DFT results

| Compound | Space group | Functional | Volume [Å³ per atom] |
|---|---|---|---|
| orthorhombic CuSbSe | Pmn2₁, #31 | PET-MAD-S 1.6 (machine-learned potential) | 21.4 |